DFT results

We ran hybrid DFT (HSE06) on N substituting for O, with extra H, close to the interface of amorphous Al2O3 with bixbyite-type In2O3(001) (7.2 Å from interface 1, on the bixbyite In2O3 side) (remark: one site in one model; the passivant doesn't stay bonded at the defect; this method missed its lab check) and found that its +3/0 transition level above the VBM of bixbyite In2O3 is 1.22 eV.